DFT results

| Compound | Symmetry | Method | RI (long-wavelength limit) | ion-clamped dielectric constant | n at 589 nm | Static electronic birefringence | Birefringence value (Δn) at λ = 589 nm | Vd |
|---|---|---|---|---|---|---|---|---|
| K2Mn3O7 (potassium manganese oxide) | No. 2 | r2SCAN+U shifted to the HSE06 gap | 2.11 | 4.46 | 2.21 | 0.243 | 0.290 | 16 |